Computed values

Task: estimate the transition-state theory on HSE06-D3(BJ)//r²SCAN+rVV10 result for the reaction Ru(CO)3(dmbd·H)* + H2 → Ru(CO)2(dmbd·H)(H2)* + CO on methylated amorphous SiO2 (a model of SiOCH), with 2.8 Si-CH3 and 1.4 OH per nm², carrying the product of O-H* + Ru(dmbd)(CO)3 → O-Ru(CO)3(dmbd·H)* (surface cell area 1.45 nm², p = 10 Pa) (remark: not checked against measurements; one patch of a glass that a learned potential made; the ligand could probably leave far faster unaided; the saddle may be that of another motion; the slab may have a lower form; with estimated vibrations).
Answer: log10 of the rate constant from the adsorbed state in s⁻¹ at 250 °C -2.1

Task: estimate the transition-state theory on HSE06-D3(BJ)//r²SCAN+rVV10 result for the reaction RuO4 → RuO4(H)* (in which the surface's Si-H bond parts, with what it took from the surface in brackets) on β-Si3N4(0001) surface terminated with 6.0 Si-H and 6.0 NH groups per nm² (surface cell area 1.50 nm², p = 10 Pa) (remark: r2SCAN+rVV10 missed its lab check on sticking probabilities; an electron probably moves on adsorption; the path was followed in a higher electronic state; with estimated vibrations).
Answer: log10 of the rate constant from the adsorbed state in s⁻¹ at 250 °C 9.6